Calculated properties

We ran PBE on samarium monotelluride in Fm-3m, #225 and found that its largest on-site spin moment is 5.718 μ_B.
We ran mBJ on Ni4TiSiO8 in F-43m, #216 (on the lattice of Ni4TiGeO8) and found that its largest on-site spin moment is 1.772 μ_B.
Measurements on KNiF3 (perovskite, Pm-3m) find an ordered moment of 1.9 μB (for Ni, neutron diffraction). We ran PBEsol+U on potassium nickel trifluoride in I4/mcm, #140 (remark: not the ground state) and found that its largest on-site spin moment is 1.889 μ_B.
We ran PBE+U on Mn5Re2O12 in C2/m, #12 and found that its largest on-site spin moment is 4.540 μ_B.